Calculated properties

GGA-PBEsol predicts that the band of the Mo-O stretch of O bonded to Mo and Si (mixed with the Si-O stretch of O bonded to Mo and Si; one mode per cell) at the reacting site after the step O-MoCl4* + AlMe3 → O-MoMeCl3* + AlMe2Cl (earlier: MoCl5 binds at O-H and loses Cl as HCl) on OH-terminated α-cristobalite SiO2(101) with 4.9 single Si-OH groups per nm² (simulation cell of 1.6 nm²) (remark: the product may have lower forms) has an average length of the stretching bonds of 1.797 Å.